| compound | space group | system | functional | result |
|---|---|---|---|---|
| Fe4 Li3 O8 Zn1 | P-1 | - | PBE+U | net magnetization 0.06 μB/atom |
| Bi4 O12 Ti3 | C2/m | at 12 GPa | DFT (PBE) | first-shell O bond distance (max.) 2.754 Å; (V − V0)/V0 -10.51 % |